Simulation summary

| formula | system | functional | remark | energy of mixing from Pt2SSe3 and Sn2SSe3 as such sheets [meV/atom] |
|---|---|---|---|---|
| Sn3PtS2Se6 | 2D sheet | HSE03 | doubtful: it includes the strain energy of another functional's geometry | -13 |
| SnPt3S2Se6 | 2D sheet | HSE03 | doubtful: it includes the strain energy of another functional's geometry | -8.931 |